First-principles data

Calculations on a neutral Si vacancy (V_{Si}) (next to 3 Al and 6 Y) in yttrium aluminum silicide YAlSi (P31m) (27-atom supercell, elemental reference states) with r2SCAN-L (remark: doubtful: it includes the strain energy of another functional's geometry) yield a defect formation enthalpy ΔHf of 2.0 eV.
With DFT (r2SCAN), we obtain for a neutral Zn vacancy (V_{Zn}) (9-fold site) in intermetallic Y3Pt2Zn9 (C2/m) (28-atom supercell, elemental reference states) a defect formation enthalpy ΔHf of 1.1 eV.
Calculations on a neutral Au vacancy (V_{Au}) (site 2 of 4) in intermetallic Au4AgCu2Sn5 (P3m1) (36-atom supercell, elemental reference states) with MACE-MPA-0 (machine-learned potential) yield a defect formation enthalpy ΔHf of 0.6 eV.
Calculations on a neutral Cd vacancy (V_{Cd}) (site 3 of 3) in Cd3ZnSe2Te2 (Pm) (32-atom supercell, elemental reference states) with SOGGA (remark: doubtful: it includes the strain energy of another functional's geometry) yield a defect formation enthalpy ΔHf of 2.7 eV.
With rMS-RPBEl, we obtain for a neutral In vacancy (V_{In}) (8-fold site) in intermetallic Y3ScIn4 (P4/mmm) (32-atom supercell, elemental reference states) (remark: doubtful: it includes the strain energy of another functional's geometry) a defect formation enthalpy ΔHf of 1.4 eV.
With hybrid DFT (HSE06), we obtain for neutral interstitial N (N_{i}) in lanthanum iridium phosphide La3Ir4P4 (Immm) (33-atom supercell, elemental reference states) (remark: doubtful: it includes the strain energy of another functional's geometry) a defect formation enthalpy ΔHf of 0.7 eV.
With WC, we obtain for a neutral N-on-Al antisite (site 2 of 3) in Al6N5P (P31m) (36-atom cell, from the pure elements) (remark: doubtful: it includes the strain energy of another functional's geometry) a defect formation enthalpy ΔHf of 9.6 eV.
With PET-MAD-S 1.6 (machine-learned potential), we obtain for neutral Al on the Ru site (Al_{Ru}) in intermetallic RuPt4Cu2Al (P4/mmm) (32-atom supercell, elemental reference states) a defect formation enthalpy ΔHf of -3.3 eV.